{"formula": "Ba2 Ir1 Pt1 Sr6", "sg": "Fm-3m, #225", "xc": "DFT-r2SCAN", "formation energy [eV/atom]": -0.3}
{"formula": "PuCm6O12", "sg": "R-3, #148", "xc": "r2SCAN+U", "formation energy [eV/atom]": -3.5}